DFT results

Task: estimate the r2SCAN+rVV10 result for an As-for-O substitution (AsO) in α-tin monoxide.
Answer: d_min(As–Sn), q = -1 2.57 Å and As displacement from the ideal lattice site, charge state -1 0.26 Å